{"compound": "LiCoSb", "space_group": "F4̄3m", "system": "ISPIN = 1", "method": "DFT (r2SCAN)", "formation energy [eV/atom]": -0.04}
{"compound": "TiGeO₃", "space_group": "C2/m", "method": "DFT (PBE)", "magnetization M [μB per atom]": 0.00}
{"compound": "LiLuO₂", "space_group": "P2₁/c", "method": "hybrid DFT (HSE06)", "formation energy [eV/atom]": -2.98}
{"compound": "CoOF", "space_group": "Cm", "method": "r2SCAN+U+rVV10", "formation energy [eV/atom]": -1.41}